compound & symmetry & observed & method & remark & ΔE_f [eV per atom] \\
\hline
V2HfMoO8 & Cmm2, orthorhombic & - & DFT (LDA) & doubtful: it includes the strain energy of another functional's geometry & -2.95 \\
ordered In0.2Ga0.6Al0.2As0.6Sb0.4 & Cm, monoclinic & - & DFT-PBEsol & - & -0.20 \\
Zr3TiMoC4 & Cm, monoclinic & - & MACE-MPA-0 (machine-learned potential) & - & -0.68 \\
Ta2TiNb3Pt2 & C2, monoclinic & - & DFT-PBEsol & - & -0.50 \\
Mg2Ru2Sn & P4/mbm, tetragonal & - & rev-vdW-DF2 & doubtful: it includes the strain energy of another functional's geometry & 0.08 \\
Y5Ge6 & Cmmm & - & DFT-HSE06 & - & -0.88 \\
CuHgSI & Pna2_1, orthorhombic & - & PET-OMat-S (machine-learned potential) & - & -0.26 \\
BiSO3F & P2_1/m, monoclinic & - & SevenNet-l3i5 (machine-learned potential) & - & -1.51 \\
ordered BaRuAs0.75P0.25 & I4mm, tetragonal & - & DFT-PBEsol & - & -0.73 \\
Sn4S2OSe3Te2 & Pm, monoclinic & - & MACE-MPA-0 (machine-learned potential) & doubtful: it includes the strain energy of another functional's geometry & -0.38 \\
B20 nickel monosilicide & P2_13, cubic & NiSi (Pnma): formation enthalpy -89.6 kJ/mol (298 K) & DFT-HSE06 & doubtful: it includes the strain energy of another functional's geometry & -0.43 \\
IrCu3 & P6_3/mmc, hexagonal & - & optB88-vdW & doubtful: it includes the strain energy of another functional's geometry & 0.19 \\
InAlS2 & Ima2 & - & DFT-r2SCAN & - & -0.96 \\
Cs6Sn2BiSb5 & P1 & - & PET-MAD-S 1.6 (machine-learned potential) & - & -0.53 \\
MnCr2Co6Ge3 & C2/m, monoclinic & - & N12 & doubtful: it includes the strain energy of another functional's geometry & -0.24 \\
YHf5N6 & C2/m, monoclinic & - & PET-OMat-S (machine-learned potential) & - & -1.81 \\